orthorhombic Sr$_{3}$Sc$_{2}$O$_{5}$I$_{2}$ (space group Cmcm)
functional: r2SCAN
volume: 20.3 Å³/atom